Calculated properties

According to DFT-HSE06, Zn replacing Mg in CMgSc2Sn (P2/m) (1 out of 6) has a substitution energy E_sub of 0.64 eV.
At the MVS level, the (110) surface of Mg5Ni (P4/mmm) (8.8 Å film) shows a workfunction of 3.70 eV.
According to PBEsol+D3(BJ), a neutral Cd vacancy (next to 4 Te) in Cd4Se2Te5Zn3 (R3m) (42-atom simulation cell) (remark: doubtful) has a net spin magnetization integrated over the cell of 0.182 Bohr magnetons and a largest local magnetic moment (spin contribution) of 0.046 Bohr magnetons.
According to OFR2, Sn3Zn3Zr2 (Pmmm) has an electronic DOS in a window of about ±0.4 eV centered on the Fermi energy of 0.469 states/eV per atom.
At the PBEsol+DMFT level, KCrSeTe (R3m) shows a largest persistent d-electron local moment in the paramagnet of 3.383 Bohr magnetons and a max. d-shell μ_inst of 3.573 Bohr magnetons.
At the DFT-r2SCAN level, a neutral Mg-on-Y antisite (14-fold site) in AgMg2Y3 (P4/mmm) (24-atom simulation cell) shows an electronic DOS in a window of about ±0.4 eV centered on the Fermi energy of 0.809 states/eV per atom.
According to DFT-r2SCAN, a neutral Ge vacancy in FeGe2Ti6 (P-62m) (27-atom simulation cell) has an electronic DOS in a window of about ±0.4 eV centered on the Fermi energy of 1.057 states/eV per atom.
At the DFT-r2SCAN level, In2Al3P3As2 (Cm) shows a calculated maximum bandgap in the neighbourhood of the Fermi energy of 1.691 eV and a calculated highest occupied to lowest unoccupied eigenvalue gap of 1.691 eV.
At the DFT (LDA) level, AsS2 (P-3m1) shows an electronic DOS in a window of about ±0.4 eV centered on the Fermi energy of 0.435 states/eV per atom.
According to DFT-r2SCAN, neutral interstitial Y in AsYZr (I4/mmm) (30-atom simulation cell) has a displacement d_max of the most displaced host atom of 0.396 Å.
According to DFT-PBEsol, LiSn7Se8 (I4/mmm) (far pair) (remark: doubtful: the k-mesh, or the interpolation on it, may be too coarse) has a defect pairing energy (negative when pairing is favourable) of 0.136 eV.
At the DFT-PBEsol level, GaPd8Te2 (P-1) (remark: doubtful: it relaxed to a cell whose proportions differ from the given one's by over 8%) shows an electronic DOS in a window of about ±0.4 eV centered on the Fermi energy of 0.422 states/eV per atom, a G_H of 29.66 GPa, a modulus of elasticity (Hill average) of 83.72 GPa, a Poisson's ratio (Hill) of 0.411, a longitudinal sound speed in the polycrystalline material of 4.239 km/s and an aggregate shear-wave velocity V_S of 1.644 km/s.
According to OFR2, a neutral In-on-Pt antisite (site 3 of 4) in Pt9ZnIn2 (P4/mmm) (24-atom cell) has an electronic DOS in a window of about ±0.4 eV centered on the Fermi energy of 0.592 states/eV per atom.
According to DFT (LDA), ordered CoSeBr0.25Cl0.75 (P1) (remark: doubtful: it includes the strain energy of another functional's geometry) has a mixing enthalpy with respect to C2/m CoSeBr and C2/m CoSeCl of 2.789 meV atom⁻¹.
At the WC level, the (001) surface of CaGa2Al (Pnma) (5.6 Å film) shows a workfunction of 3.46 eV.
According to DFT-PBEsol, neutral interstitial Cu in Cu3O4Sr (Cmmm) (32-atom simulation cell) has an electronic DOS in a window of about ±0.4 eV centered on the Fermi energy of 0.336 states/eV per atom, a spin polarization near the Fermi level of 0.42 %, a net spin magnetization integrated over the cell of 1.044 Bohr magnetons and a largest local magnetic moment (spin contribution) of 0.174 Bohr magnetons.